Tellurium replacing selenium in rhombohedral Ga2Y2Se [R-3m, No. 166] (sublattice concentration 1/7) was studied in r2SCAN, where its substitution energy equals 1.01 eV.
Mg2ZnS2Se [Cmc21] was studied in PBEsol, where its volume equals 22.5 Å³/atom.
Within r2SCAN+rVV10, a neutral nickel-on-silicon antisite in tetragonal Ni4HfSi2 [P42/mnm, No. 136] (28 atoms per supercell, pure elements as reference) (remark: doubtful: it includes the strain energy of another functional's geometry) is found to have a defect formation energy of 2.11 eV.
As substituting for Ge (site 1 of 5) in Ge5Si7 [Pm] (1 in 10) was studied in PET-OMAD-S (machine-learned potential), where its substitution energy equals 0.42 eV.